Computed values

Formula; Symmetry; Method; Result
hexagonal ThCd₃(11-20) surface; P6₃/mmc; r²SCAN; surface energy γ 0.98 J/m^2
cubic YAl₂₆P₂₇(110) surface; F-43m; r²SCAN; VBM depth below vacuum 6.04 eV
orthorhombic Bi₃GeS₆; Cmc2₁; r2SCAN+rVV10; "mass density 5.91 g cm⁻³; energy relative to competing phases 98 meV/atom; atomization energy per atom 3.33 eV per atom; electronic DOS g(EF) 0.42 per eV per atom"
triclinic Mn₃Fe₉Co(001) surface; P1; r²SCAN; surface energy γ 2.50 J/m^2